Q: What does r2SCAN give for RbKAu₂SeS [Amm2] ((001)-plane biaxial strain: -0.5%)?
A: The d_max from S to its first coordination shell is 2.318 Å and the εzz (z normal to the (001) plane) is 0.360 %.